{"formula": "NbVN2", "sg": "Pmc21, No. 26", "xc": "hybrid DFT (HSE06)", "calculated E_gap [eV]": 0.00}
{"formula": "MgTiO3", "sg": "R32, No. 155", "case": "on the lattice of MgHfO3", "xc": "DFT (PBEsol)", "calculated E_gap [eV]": 1.52, "measured": "unstrained MgTiO3 (R-3): band gap 3.7 eV (298 K)"}
{"formula": "CdHgS2", "sg": "Pmc21", "xc": "SOGGA11", "calculated E_gap [eV]": 1.16}
{"formula": "TiW3S5Te3", "sg": "P3m1, No. 156", "xc": "HSE06+D3(BJ)", "calculated E_gap [eV]": 0.00}